First-principles data

At the DFT (r2SCAN) level, an O atom (neighbours Ga at 1.92 Å (which has 4 O), Ga at 1.94 Å (4 O), Zn at 2.00 Å (3 O), Zn at 2.34 Å (4 O); 2.68 Å from the defect) at an O vacancy (charge 0; the missing O was bonded to 2 In and 2 Zn; nearest metals In at 1.7 Å, Zn at 1.9 Å, In at 2.1 Å, Zn at 2.1 Å and Ga at 3.4 Å) in low-density amorphous InGaZnO4 (5.24 g/cm³) (remark: such values missed their lab check; a learned potential made the glass) shows a C_Q (e²qQ/h) of ¹⁷O of 3.38 MHz and a η (EFG) of 0.40.